{"compound": "alpha-Ga2O3", "space_group": "R-3c", "system": "C on O's site, charge +4, C relaxed off the site, like an interstitial beside a vacancy, no free-carrier scattering, 1e20 defects/cm³", "method": "PBEsol (partly with r2SCAN force constants) + T-matrix and Boltzmann transport", "remark": "the same calculation in r2SCAN missed its lab check on dopants that give free carriers; the defect's scattering is probably a little low", "mean defect scattering rate of 1.5 THz phonons [ns⁻¹]": 55, "mean defect scattering rate of 2 THz phonons [ns⁻¹]": 250, "mean defect scattering rate of 3 THz phonons [ns⁻¹]": 340, "mean defect scattering rate of 4 THz phonons [ns⁻¹]": 230, "mean defect scattering rate of 6 THz phonons [ns⁻¹]": 230, "mean defect scattering rate of 8 THz phonons [ns⁻¹]": 260}
{"compound": "4H-carborundum", "system": "substitutional Pb on the Si site (Pb(Si)), 4H, hexagonal silicon site, neutral charge state, defect density 1e20 cm⁻³", "method": "r2SCAN + T-matrix and Boltzmann transport", "remark": "this method missed its lab check", "mean defect scattering rate of 2 THz phonons [ns⁻¹]": 7.0, "mean defect scattering rate of 3 THz phonons [ns⁻¹]": 300, "mean defect scattering rate of 4 THz phonons [ns⁻¹]": 380, "mean defect scattering rate of 6 THz phonons [ns⁻¹]": 70, "mean defect scattering rate of 8 THz phonons [ns⁻¹]": 60, "mean defect scattering rate of 12 THz phonons [ns⁻¹]": 73}